Computed values

- freestanding HfO$_2$ membrane with (100) faces and 6 cation layers, derived from the antipolar orthorhombic Pbca polymorph, indexed with a = 10.0 Å, b = 5.2 Å, c = 5.0 Å, O adatoms in a peroxo configuration, 2 per 26 Å² cell on each face: r2SCAN+rVV10 (remark: not checked against measurements; the bare film is only metastable) reaction energy per O added to the bare film as a peroxide from O$_2$ (negative if favourable) 0.042 eV, ionisation potential shift relative to the clean slab (measured from the bulk valence band maximum, averaged over the two faces) 1.07 eV
- a-InZnO (In:Zn = 1:5), Zn atom (bonded to 4 O; 1.70 Å from the defect) at an O vacancy (charge +2; the missing O was bonded to 4 Zn; nearest metals Zn at 1.7 Å, Zn at 2.4 Å, Zn at 2.7 Å, Zn at 2.9 Å and In at 3.1 Å): DFT-r2SCAN (remark: such values missed their lab check; a learned potential made the glass; includes a lasting rearrangement of the glass) ⁶⁷Zn NQCC (C_Q) 41.8 MHz, electric-field-gradient (EFG) asymmetry η 0.75
- a-GaZnO (Ga:Zn = 1:5), Zn atom (bonded to 4 O at 1.94 to 2.06 Å) (the lower in coupling of 2 such), quenched structure 3, no defects: HSE06 on r2SCAN geometries (remark: such values missed their lab check; a learned potential made the glass) ⁶⁷Zn NQCC (C_Q) -20.9 MHz
- O/Mo(110) (2×1), 0.5 ML in threefold hollow sites, band of the Mo-O stretch of OH bonded to three Mo (one mode per cell) at the reacting site after the step H2O → OH* + H* (H2O dissociates at a bond to H), A$_{cell}$ = 1.1 nm²: DFT-PBEsol (remark: the product may have lower forms) average length of the stretching bonds 2.183 Å
- rock salt Al0.67Sc0.33N with Zn on 8.33% of the cation sites and Ti on 8.33% of the cation sites, stress-free, one quasi-random Al24Sc16Ti4Zn4N48 cell: DFT-r2SCAN (remark: not checked against measurements) a-axis length 4.257 Å
- bare Al(111), ordered monolayer of the alkyne C12H5F17 (R-C≡CH → RCC* + ½ H2, R = 1H,1H,2H,2H-perfluorodecyl), 2.42 molecules per nm², 1 per cell: rev-vdW-DF2 (remark: this kind of calculation missed its lab check; such tilts were far too large) θ$_{tilt}$ of the chains (vs surface normal) 56 deg
- CoCl$_2$* → CoCl* + Cl* on I-precovered, Si-terminated CoSi$_2$(111) (6.3 I/nm²), lateral cell area: 1.12 nm²: r2SCAN+rVV10//rev-vdW-DF2 (remark: this method puts whole depositions too far uphill; the layer rearranges into a lower form than its reference; the layer has a lower arrangement that the search missed) reaction energy with each species adsorbed separately -0.41 eV
- amorphous HfO2 on amorphous In3GaZn2O8, O vacancy (charge +2; 5.5 Å into the amorphous HfO2 from the interface; nearest its centre are O at 1.3 Å, Hf at 2.1 Å and Hf at 2.2 Å) in a stack: PBEsol on HSE06 geometries (remark: atoms' shifts narrowly missed their lab check; one small model of the interface; includes a wider rearrangement of the stack; atoms move off their sites) defect-induced O 1s core-level binding energy shift (initial-state approximation, single atom at 2.8 Å from the defect centre, lower-valued of 2 groups there) 0.20 eV, defect-induced initial-state O 1s binding-energy shift for one atom 2.8 Å from the defect center (higher-valued of 2 site types at that distance) 0.31 eV, defect-induced initial-state ΔE$_B$(O 1s) for one atom at a distance of 2.9 Å from the defect center 0.31 eV, defect-induced initial-state ΔE$_B$(O 1s) for one atom at a distance of 3.0 Å from the defect center 0.19 eV, defect-induced initial-state ΔE$_B$(Hf 4f) for one atom at a distance of 3.2 Å from the defect center 0.66 eV, defect-induced initial-state ΔE$_B$(O 1s) for one atom at a distance of 3.2 Å from the defect center 0.12 eV